a collision-limit estimate on CCSD(T)//PBE0-D3(BJ) gives the gas-phase reaction ReF3 → ReF2 + F (remark: not checked against measurements) a log10(k∞,max/s⁻¹) at 200 °C of -30.2, a log10(k∞,max/s⁻¹) at 300 °C of -22.0 and a log10(k∞,max/s⁻¹) at 400 °C of -16.3. a collision-limit estimate on PBE0-D3(BJ) gives the gas-phase reaction Cr(CO)5(PH3) → Cr(CO)5 + PH3 (remark: not checked against measurements) a log10(k∞,max/s⁻¹) at 200 °C of 1.0, a log10(k∞,max/s⁻¹) at 300 °C of 4.1 and a log10(k∞,max/s⁻¹) at 400 °C of 6.2. a collision-limit estimate on ωB97M-V//PBE0-D3(BJ) gives the gas-phase reaction Zr(nPr)(NMe2)3 → Zr(NMe2)3 + nPr (remark: not checked against measurements) a log10(k∞,max/s⁻¹) at 200 °C of -12.6, a log10(k∞,max/s⁻¹) at 300 °C of -6.9 and a log10(k∞,max/s⁻¹) at 400 °C of -2.9. a collision-limit estimate on ωB97M-V//PBE0-D3(BJ) predicts that the gas-phase reaction Ir(allyl)(chd) → Ir(allyl) + chd (chd: 1,3-cyclohexadiene) (remark: not checked against measurements) has a log10(k∞,max/s⁻¹) at 200 °C of -15.5, a log10(k∞,max/s⁻¹) at 300 °C of -9.4 and a log10(k∞,max/s⁻¹) at 400 °C of -5.1. a collision-limit estimate on ωB97M-V//PBE0-D3(BJ) gives the gas-phase reaction PdMe2(tmeda) → PdMe(tmeda) + Me (tmeda: tetramethylethylenediamine) (remark: not checked against measurements) a log10(k∞,max/s⁻¹) at 200 °C of -8.5, a log10(k∞,max/s⁻¹) at 300 °C of -3.6 and a log10(k∞,max/s⁻¹) at 400 °C of -0.2. a collision-limit estimate on CCSD(T)//PBE0-D3(BJ) predicts that the gas-phase reaction NiMe2(tmeda) → NiMe(tmeda) + Me (tmeda: tetramethylethylenediamine) (remark: not checked against measurements) has a log10(k∞,max/s⁻¹) at 200 °C of -4.9, a log10(k∞,max/s⁻¹) at 300 °C of -0.6 and a log10(k∞,max/s⁻¹) at 400 °C of 2.4. a collision-limit estimate on ωB97M(2)//PBE0-D3(BJ) predicts that the gas-phase reaction Cu(OtBu) → Cu + OtBu (remark: not checked against measurements) has a log10(k∞,max/s⁻¹) at 200 °C of -13.5, a log10(k∞,max/s⁻¹) at 300 °C of -8.3 and a log10(k∞,max/s⁻¹) at 400 °C of -4.6. a collision-limit estimate on CCSD(T)//PBE0-D3(BJ) predicts that the gas-phase reaction B(NH2)2(NMe2) → B(NH2)2 + NMe2 (remark: not checked against measurements) has a log10(k∞,max/s⁻¹) at 200 °C of -32.3, a log10(k∞,max/s⁻¹) at 300 °C of -23.3 and a log10(k∞,max/s⁻¹) at 400 °C of -17.0. a collision-limit estimate on CCSD(T)//PBE0-D3(BJ) predicts that the gas-phase reaction B(OH)3 → B(OH)2 + OH (remark: not checked against measurements) has a log10(k∞,max/s⁻¹) at 200 °C of -48.9, a log10(k∞,max/s⁻¹) at 300 °C of -37.1 and a log10(k∞,max/s⁻¹) at 400 °C of -28.8. a collision-limit estimate on CCSD(T)//PBE0-D3(BJ) predicts that the gas-phase reaction [Ge(OEt)2]2 → 2 Ge(OEt)2 (remark: not checked against measurements) has a log10(k∞,max/s⁻¹) at 200 °C of 8.0, a log10(k∞,max/s⁻¹) at 300 °C of 10.1 and a log10(k∞,max/s⁻¹) at 400 °C of 11.5. a collision-limit estimate on CCSD(T)//PBE0-D3(BJ) predicts that the gas-phase reaction InMe2(CH2tBu) → InMe2 + CH2tBu (remark: not checked against measurements) has a log10(k∞,max/s⁻¹) at 200 °C of -8.7, a log10(k∞,max/s⁻¹) at 300 °C of -3.7 and a log10(k∞,max/s⁻¹) at 400 °C of -0.1. a collision-limit estimate on ωB97M(2)//PBE0-D3(BJ) gives the gas-phase reaction GeMe3(Me-amd) → GeMe3 + Me-amd (Me-amd: N,N'-dimethylacetamidinato) (remark: not checked against measurements) a log10(k∞,max/s⁻¹) at 200 °C of -17.4, a log10(k∞,max/s⁻¹) at 300 °C of -10.9 and a log10(k∞,max/s⁻¹) at 400 °C of -6.3. a collision-limit estimate on r²SCAN-D4//PBE0-D3(BJ) predicts that the gas-phase reaction GaCpMe2 → GaMe2 + Cp (remark: not checked against measurements) has a log10(k∞,max/s⁻¹) at 200 °C of -10.8, a log10(k∞,max/s⁻¹) at 300 °C of -5.5 and a log10(k∞,max/s⁻¹) at 400 °C of -1.8. a collision-limit estimate on CCSD(T)//PBE0-D3(BJ) gives the gas-phase reaction SiMe3(OMe) → SiMe3 + OMe (remark: not checked against measurements) a log10(k∞,max/s⁻¹) at 200 °C of -35.9, a log10(k∞,max/s⁻¹) at 300 °C of -26.4 and a log10(k∞,max/s⁻¹) at 400 °C of -19.7. a collision-limit estimate on ωB97M-V//PBE0-D3(BJ) gives the gas-phase reaction SiCl3(OMe) → SiCl3 + OMe (remark: not checked against measurements) a log10(k∞,max/s⁻¹) at 200 °C of -35.0, a log10(k∞,max/s⁻¹) at 300 °C of -25.6 and a log10(k∞,max/s⁻¹) at 400 °C of -19.0. a collision-limit estimate on PBE0-D3(BJ) predicts that the gas-phase reaction PtF5 → PtF4 + F (remark: not checked against measurements; spin-orbit coupling is treated only roughly) has a log10(k∞,max/s⁻¹) at 200 °C of 2.8, a log10(k∞,max/s⁻¹) at 300 °C of 5.2 and a log10(k∞,max/s⁻¹) at 400 °C of 6.9. a collision-limit estimate on r²SCAN-D4//PBE0-D3(BJ) predicts that the gas-phase reaction BMe2(NEt2) → BMe(NEt2) + Me (remark: not checked against measurements) has a log10(k∞,max/s⁻¹) at 200 °C of -24.4, a log10(k∞,max/s⁻¹) at 300 °C of -16.8 and a log10(k∞,max/s⁻¹) at 400 °C of -11.5. a collision-limit estimate on CCSD(T)//PBE0-D3(BJ) gives the gas-phase reaction SiMe3F → SiMe2F + Me (remark: not checked against measurements) a log10(k∞,max/s⁻¹) at 200 °C of -24.7, a log10(k∞,max/s⁻¹) at 300 °C of -17.1 and a log10(k∞,max/s⁻¹) at 400 °C of -11.8. a collision-limit estimate on PBE0-D3(BJ) gives the gas-phase reaction GaCl(NMe2)2 → GaCl(NMe2) + NMe2 (remark: not checked against measurements) a log10(k∞,max/s⁻¹) at 200 °C of -12.0, a log10(k∞,max/s⁻¹) at 300 °C of -6.5 and a log10(k∞,max/s⁻¹) at 400 °C of -2.6. a collision-limit estimate on ωB97M-V//PBE0-D3(BJ) predicts that the gas-phase reaction Ir(Me-amd)(CO)2 → Ir(Me-amd)(CO) + CO (Me-amd: N,N'-dimethylacetamidinato) (remark: not checked against measurements) has a log10(k∞,max/s⁻¹) at 200 °C of -10.6, a log10(k∞,max/s⁻¹) at 300 °C of -5.5 and a log10(k∞,max/s⁻¹) at 400 °C of -2.0. a collision-limit estimate on CCSD(T)//PBE0-D3(BJ) predicts that the gas-phase reaction YBr2 → YBr + Br (remark: not checked against measurements) has a log10(k∞,max/s⁻¹) at 200 °C of -29.6, a log10(k∞,max/s⁻¹) at 300 °C of -21.8 and a log10(k∞,max/s⁻¹) at 400 °C of -16.3. a collision-limit estimate on ωB97M-V//PBE0-D3(BJ) predicts that the gas-phase reaction BiMe2(tBu) → BiMe2 + tBu (remark: not checked against measurements) has a log10(k∞,max/s⁻¹) at 200 °C of 0.1, a log10(k∞,max/s⁻¹) at 300 °C of 3.5 and a log10(k∞,max/s⁻¹) at 400 °C of 5.9. a collision-limit estimate on PBE0-D3(BJ) predicts that the gas-phase reaction In(vinyl)3 → In(vinyl)2 + vinyl (remark: not checked against measurements) has a log10(k∞,max/s⁻¹) at 200 °C of -12.4, a log10(k∞,max/s⁻¹) at 300 °C of -6.8 and a log10(k∞,max/s⁻¹) at 400 °C of -2.8. a collision-limit estimate on ωB97M-V//PBE0-D3(BJ) predicts that the gas-phase reaction ZrI3 → ZrI2 + I (remark: not checked against measurements; a ground state's spin is unsure) has a log10(k∞,max/s⁻¹) at 200 °C of -21.2, a log10(k∞,max/s⁻¹) at 300 °C of -14.5 and a log10(k∞,max/s⁻¹) at 400 °C of -9.8. a collision-limit estimate on ωB97M(2)//PBE0-D3(BJ) predicts that the gas-phase reaction AuMe(NMe3) → AuMe + NMe3 (remark: not checked against measurements) has a log10(k∞,max/s⁻¹) at 200 °C of 1.7, a log10(k∞,max/s⁻¹) at 300 °C of 4.5 and a log10(k∞,max/s⁻¹) at 400 °C of 6.4. a collision-limit estimate on CCSD(T)//PBE0-D3(BJ) gives the gas-phase reaction AsMe2(OMe) → AsMe2 + OMe (remark: not checked against measurements) a log10(k∞,max/s⁻¹) at 200 °C of -14.9, a log10(k∞,max/s⁻¹) at 300 °C of -9.1 and a log10(k∞,max/s⁻¹) at 400 °C of -5.0. a collision-limit estimate on ωB97M-V//PBE0-D3(BJ) predicts that the gas-phase reaction AlMeCl2(OH2) → AlMeCl2 + H2O (remark: not checked against measurements) has a log10(k∞,max/s⁻¹) at 200 °C of 6.3, a log10(k∞,max/s⁻¹) at 300 °C of 8.1 and a log10(k∞,max/s⁻¹) at 400 °C of 9.4. a collision-limit estimate on PBE0-D3(BJ) predicts that the gas-phase reaction In(dmamp)3 → In(dmamp)2 + dmamp (dmamp: 1-dimethylamino-2-methyl-2-propoxo) (remark: not checked against measurements) has a log10(k∞,max/s⁻¹) at 200 °C of -13.0, a log10(k∞,max/s⁻¹) at 300 °C of -6.8 and a log10(k∞,max/s⁻¹) at 400 °C of -2.4. a collision-limit estimate on r²SCAN-D4//PBE0-D3(BJ) predicts that the gas-phase reaction [Lu(OEt)3]2 → 2 Lu(OEt)3 (remark: not checked against measurements) has a log10(k∞,max/s⁻¹) at 200 °C of -9.8, a log10(k∞,max/s⁻¹) at 300 °C of -4.0 and a log10(k∞,max/s⁻¹) at 400 °C of 0.2. a collision-limit estimate on CCSD(T)//PBE0-D3(BJ) predicts that the gas-phase reaction SiCl2(OH)2 → SiCl(OH)2 + Cl (remark: not checked against measurements) has a log10(k∞,max/s⁻¹) at 200 °C of -35.1, a log10(k∞,max/s⁻¹) at 300 °C of -26.0 and a log10(k∞,max/s⁻¹) at 400 °C of -19.6. a collision-limit estimate on ωB97M(2)//PBE0-D3(BJ) gives the gas-phase reaction [Sr(NEt2)2]2 → 2 Sr(NEt2)2 (remark: not checked against measurements) a log10(k∞,max/s⁻¹) at 200 °C of -4.2, a log10(k∞,max/s⁻¹) at 300 °C of 0.3 and a log10(k∞,max/s⁻¹) at 400 °C of 3.5. a collision-limit estimate on CCSD(T)//PBE0-D3(BJ) predicts that the gas-phase reaction HfF4(NCMe) → HfF4 + MeCN (NCMe: acetonitrile) (remark: not checked against measurements) has a log10(k∞,max/s⁻¹) at 200 °C of 8.4, a log10(k∞,max/s⁻¹) at 300 °C of 9.9 and a log10(k∞,max/s⁻¹) at 400 °C of 11.0.